Calculated properties

crystal & symmetry & case & theory & result \\
\hline
LiCuAg3Zn4 & Imm2 & (010) biaxial strain, ε = +1% & HISS & density of states within about 0.2 eV of the Fermi level 0.216 states/eV per atom; energy relative to the unstrained cell 1.521 meV/atom; mean in-plane stress, positive in tension 1.664 GPa \\
CO2 & Pbcn & at a pressure of 0.5 GPa & rev-vdW-DF2 & mean electron mass 0.73 electron masses \\